decomposition of SiCl₂* into SiCl* and Cl* over the Mo/Si-terminated (110) facet of MoSi₂ in its tetragonal phase
functional: rev-vdW-DF2
Cl-Si distance in the transition state (breaking bond): 2.73 Å
magnitude of the transition state's imaginary frequency (rigid slab): 102 cm-1
net Bader charge on the adsorbate in the transition state: -0.77 e
zero-point correction to the forward barrier: -0.01 eV